formula; symmetry; method; remark; Pugh's ductility index (B/G); longitudinal wave speed cL [km/s]; transverse sound velocity [km/s]; average sound speed v_avg [km/s]; θD [K]; κL,min [W m-1 K-1]
Sr₄SnBi; P4/mmm, #123; r2SCAN; metallic, and in good metals electrons carry most of the heat; 1.68; 3.30; 1.90; 2.11; 180; 0.33
Ta₂VIr; Fm3̄m, #225; r2SCAN; metallic, and in good metals electrons carry most of the heat; 2.58; 4.93; 2.49; 2.80; 333; 0.88
Ti₄CuGa₅; P4/m, #83; r2SCAN; metallic, and in good metals electrons carry most of the heat; 1.78; 5.78; 3.27; 3.64; 438; 1.1
BaSrFeO4; Cmcm; r2SCAN+U; metallic, and in good metals electrons carry most of the heat; 1.93; 5.70; 3.16; 3.52; 433; 1.1